Computed values

DFT (r2SCAN) predicts that Ca₂Mn₂O₂SeS [No. 8] (evaluated at temperature T = 300 K) has a phonon thermal conductivity in the a direction inside one 100 nm grain of 2.2 W/(m·K), a b-axis lattice thermal conductivity of a single 100 nm grain of 3.5 W/(m·K) and a phonon thermal conductivity in the c direction inside one 100 nm grain of 2.2 W/(m·K). DFT (r2SCAN) predicts that SrNiSn₃ [No. 107] has a phonon energy at 50% accumulation of the 77 K electrical resistivity of 10 meV. r2SCAN+U gives Ni₅O₆ [No. 12] (remark: without LO-TO splitting) a top zone-centre optical mode of 568 cm^-1. HSE06 + SOC predicts that holes in LaAlTe2 [Pm] has a thermoelectric power at 300 K and a carrier density of 1e+18 cm⁻³ of 290 μV/K, a thermoelectric power at 300 K and a carrier density of 1e+19 cm⁻³ of 130 μV/K and a thermoelectric power at 300 K and a carrier density of 1e+20 cm⁻³ of 56 μV/K. r2SCAN+U and HSE06 predicts that ZnMnSi₂O₆ [No. 15] has a highest polar LO phonon frequency of 1118 cm^-1. r2SCAN+U gives Mn3OF5 [C2/m] a lattice vibrational free energy at 50 K of 50 meV per atom, a lattice vibrational free energy at 100 K of 48 meV per atom, a lattice vibrational free energy at 200 K of 36 meV per atom, a lattice vibrational free energy at 298 K of 16 meV per atom, a lattice vibrational free energy at 600 K of -87 meV per atom and a lattice vibrational free energy at 1000 K of -281 meV per atom. DFT (r2SCAN) gives cubic barium fluoride a Ba-projected mean phonon frequency of 109 cm^-1 and a F-projected mean phonon frequency of 217 cm^-1. r2SCAN+rVV10 gives Ba3NbAs3O [Pnma] a constant-volume specific heat capacity at 298 K of 0.249 J/(g K). DFT (r2SCAN) gives BaCa₂(CO₃)₂F₂ [No. 63] (evaluated at temperature T = 300 K) a lattice thermal conductivity of 2.0 W/(m·K), a lattice thermal conductivity without isotope scattering of 2.0 W/(m·K), a lattice thermal conductivity including grain-boundary scattering (100 nm grains) of 1.7 W/(m·K), a lattice thermal diffusivity of 0.91 mm²/s, a volumetric heat capacity at constant volume of 2.20 MJ/(m³ K) and a heat-capacity-weighted phonon–phonon linewidth in per cent of frequency of 3.2. HSE06 + SOC gives p-type conduction in SrZr₄(AsO₄)₆ [No. 148] (remark: The holes are so heavy that they may hop rather than move in bands, which the calculation assumes) a thermoelectric power at 600 K and a carrier density of 1e+18 cm⁻³ of 816 μV/K, a thermoelectric power at 600 K and a carrier density of 1e+19 cm⁻³ of 618 μV/K, a thermoelectric power at 600 K and a carrier density of 1e+20 cm⁻³ of 419 μV/K and a thermoelectric power at 600 K and a carrier density of 1e+21 cm⁻³ of 219 μV/K. DFT (r2SCAN) gives LaPt2B [P6222] an electrical resistivity at 300 K of 49 μΩ·cm. DFT (r2SCAN) predicts that Cu₂CdGeSeS₃ [No. 8] has a high-frequency dielectric constant ε_∞ of 8.83, an ionic dielectric constant of 2.77, a refractive index of 2.97, a double refraction of 0.147, a below-gap reflectance of 0.246 and an electronic polarisability of 28.4 Å³ per formula unit.